DFT results

Compound  Symmetry  System  Theory  Remark  Result
InGaZnO4 (amorphous, quench rate = 3 K/ps)  -  O atom (bonded to 1 In and 3 Zn at 1.97 to 2.17 Å), quenched, defect-free, sample ID 7  r2SCAN  such values missed their lab check; a learned potential made the glass  quadrupole coupling C_Q of ¹⁷O -2.45 MHz; field-gradient asymmetry η 0.71
SiC  P63mc  N on C's site at the stacking fault (4,1) on (0001), 4H polytype, Zhdanov numbers counted towards the Si face, charge +1  PBEsol on rescaled r²SCAN geometries (VASP)  not checked against measurements; uncertain by about 0.005 eV from the potential step across the fault  segregation energy (on the site nearest the fault plane, negative if bound, from the bulk's hexagonal site, from the side of the polar fault on which the guest's energy is lower) 0.089 eV; segregation energy (on the lowest site near the fault, negative if bound, from the bulk's hexagonal site, from the side of the polar fault on which the guest's energy is lower) 0.035 eV
BH3 adsorbed on amorphous HfO2 with 6.7 OH per nm²  -  coverage 0.84 per nm², intact  r²SCAN+rVV10  not checked against measurements; one small patch, and a learned potential made the glass  adsorption energy (against half a free B2H6 molecule) -0.88 eV
β-Si3N4(0001) with 6.0 × 10¹⁴ cm⁻² OH and 6.0 × 10¹⁴ cm⁻² NH  -  reaction O-H* + RuO4 → O-RuO3(OH)*, 1.50 nm² of surface per supercell  HSE06-D3(BJ)//r²SCAN+rVV10  not checked against measurements; its electronic state is in doubt; the slab has a lower form  reaction energy (from the separated reactants to the adsorbed products, with the surface annealed) 0.69 eV
Cu (111), bare  -  reaction Ru(tmm)(CO)3 → Ru(tmm)(CO)2* + CO* (Ru(tmm)(CO)3 = tricarbonyl(trimethylenemethane)ruthenium) at a full inhibitor layer of pyridine (bound by pyridine → C5H4N* + ½ H2; 4.7 per nm²), less one molecule per cell,, 1.48 nm² of surface per supercell  r²SCAN+rVV10  an unconfirmed saddle; the inhibitors move aside, over an unknown barrier  reacting Ru-C distance at the transition state 2.45 Å; reacting C-Cu distance at the transition state 1.88 Å
Ga(NMe2)3 adsorbed on α-cristobalite SiO2(101) with 4.9 single silanols per nm²  -  coverage 0.61 per nm², reacted: GaC6H19N3 (with H from the surface, on O)  HSE06-D3//r²SCAN+rVV10  the same calculation in r2SCAN+rVV10 missed its lab check; counts from the monomer, though the vapour can be largely dimers; other products may be lower  reactive adsorption energy from the gas (negative if exothermic) -2.60 eV
2H-MoSe2  -  hydrogen interstitial  r²SCAN+rVV10 with HSE06 band edges  not checked against measurements  highest stable charge 1 e
[Pt(NH3)2(H2O)2]²⁺ dissolved in water  -  SP-4 geometry, singlet spin state  B3LYP-D4/C-PCM with no outer waters  -  highest harmonic wavenumber 3773 cm-1
ZrCo2Si2  I4/mmm, No. 139  -  r2SCAN  not checked against measurements  share of the projected density of states at the Fermi level (Zr s orbitals) 1 %; share of the projected density of states at the Fermi level (Zr d orbitals) 33 %; share of the projected density of states at the Fermi level (Co s orbitals) 1 %; share of the projected density of states at the Fermi level (Co p orbitals) 2 %; share of the projected density of states at the Fermi level (Co d orbitals) 49 %; share of the projected density of states at the Fermi level (Si s orbitals) 1 %
gas-phase dissociative ionization e⁻ + AlF3(NCMe) → AlF2(NCMe) + F⁺ + 2 e⁻  -  NCMe: acetonitrile  B2GP-PLYP-D3(BJ)//ωB97X-D3(BJ)  not checked against measurements  thermochemical threshold energy at 0 K 24.50 eV
a single Pd adatom on bare GaN(10-10)  -  -  r²SCAN+rVV10  -  distance to the nearest Ga atom (at the easiest hop's saddle) 2.42 Å; height above the clean surface's outermost atom (at the easiest hop's saddle) 1.38 Å; Bader charge (at the easiest hop's saddle) 0.03 e; magnitude of its Hirshfeld spin moment (at the easiest hop's saddle) 0.00 μB
one Pt atom on a free-standing trigonal-prismatic (1H) MoS2 monolayer lacking one S atom in the upper face and the S atom directly beneath it  -  adsorption geometry, 79-atom sheet under periodic boundary conditions  r²SCAN+rVV10  -  highest filled level relative to the vacuum (on the atom's side) -5.92 eV; lowest empty level relative to the vacuum (on the atom's side) -4.66 eV